Calculated properties

When Ag3PbSe4 (silver lead selenide) in I-42m is calculated with r2SCAN+rVV10, the mass density is 6.42 g/cm^3, the formation energy ΔE_cp relative to the most competing phases is 140 meV per atom, the atomization energy per atom is 3.03 eV atom⁻¹ and the total density of states (TDOS) at E_F is 0.52 per eV per atom. When spinel ZnIn2O4 in Fd-3m is calculated with an optimally tuned hybrid with spin-orbit coupling, the calculated band gap is 3.50 eV. When Ti2ZnGe3 in Amm2 is calculated with r2SCAN, the formation enthalpy is -0.40 eV atom⁻¹. When α-barium pentafluoroaluminate is calculated with r2SCAN, the formation enthalpy is -4.07 eV atom⁻¹. When Fe4CoAlB2 in I4/mcm is calculated with r2SCAN, the volume per atom is 10.1 Å³/atom. When ZnAl2O4 spinel in Fd-3m is calculated with r2SCANh, the formation enthalpy is -2.93 eV atom⁻¹. Experiment gives it a formation enthalpy of -2071.1 kJ/mol (cubic, 298 K). We ran r2SCAN on the (10-14) surface of TiCrC2 (titanium chromium carbide) in R-3m (remark: on (10−14), N next to Ti, H to C and Ti) and found that its dissociative adsorption barrier of gas-phase NH3 (r2SCAN) is 0.26 eV, its dissociation barrier of adsorbed NH3 (r2SCAN) is 1.08 eV and its transition-state energy E_TS for dissociative adsorption of NH3 (r²SCAN) is 0.258 eV. When a neutral vacancy on the O sublattice in Sr4MnTi3O12 (strontium manganese titanium oxide) in Im-3m (O-rich growth conditions) is calculated with r2SCAN, the energy of formation is 3.48 eV. We ran r2SCANh on Mg8Cd3SnS12 (magnesium cadmium tin sulfide) in P1 and found that its calculated smallest direct band-gap energy E_g,dir is 2.64 eV, its calculated band gap including spin-orbit coupling is 2.34 eV, its mass density is 3.00 g/cm^3 and its formation energy ΔE_cp relative to the most competing phases is 67 meV per atom. When BaThO3 (barium thorate) in Pnma is calculated with r2SCAN, the bulk modulus B is 117 GPa. We ran r2SCAN on the (10-12) surface of CaLaNi2Si2 in P-3m1 (remark: on (10−12), nearest to Ni) and found that its dissociation barrier of adsorbed NH3 (r2SCAN) is 0.67 eV, its transition-state energy E_TS for dissociative adsorption of NH3 (r²SCAN) is -0.14 eV and its energy of dissociatively adsorbed NH3 with adjacent fragments, using the r²SCAN functional is -1.06 eV. When anatase-type zirconium dioxide is calculated with evGW0, the calculated band gap is 6.43 eV. As measured, ZrO2 (phase not stated) has a band gap of 5.8 eV (indirect). When Zr3ON in C2/m (slab: large) is calculated with r2SCAN, the F adsorption energy (r2SCAN) is -2.567 eV. When a neutral vacancy on the Te sublattice in Na3SbTe3 in P213 (Te-rich growth conditions) is calculated with r2SCANh, the energy of formation is 1.69 eV. When Ti7RuO16 (titanium ruthenium oxide) in Immm is calculated with r2SCANh, the calculated band gap is 1.71 eV. When Cu24Ta7PSe32 in P-43m is calculated with r2SCANh, the formation enthalpy is -0.59 eV atom⁻¹. We ran r2SCAN on Hg2GeTe4 in I-4 and found that its net magnetization is 0.00 μ_B/atom. We ran r2SCAN on TlPrS2 in R-3m and found that its bulk modulus B is 45 GPa. We ran QSGW with the vertex on YGaSe3 (yttrium gallium selenide) in Cmc21 and found that its quasiparticle band gap from QSGW including vertex corrections is 2.81 eV and its lowest direct QP bandgap (QSGW incl. vertex correction) is 2.81 eV. When a dilute Mg solute in Ti4BN2 in Cmcm is calculated with r2SCAN, the enthalpy of solution of Mg substituting for Ti is 1.60 eV, the solution energy of Mg on the Ti site at saturation is 1.60 eV and the relaxation volume of Mg on the Ti site is 1.6 Å3. We ran r2SCAN+U on Ca3WO6 (tricalcium tungstate) in R-3 and found that its bulk modulus B is 118 GPa. We ran r2SCAN on HfCoNi in Imma and found that its formation enthalpy is -0.34 eV atom⁻¹. When Lu6Ge4O17 in P2/c is calculated with r2SCAN, the formation enthalpy is -3.01 eV atom⁻¹. When MnNbCl6 in P-31c is calculated with r2SCAN, the calculated band gap is 0.33 eV.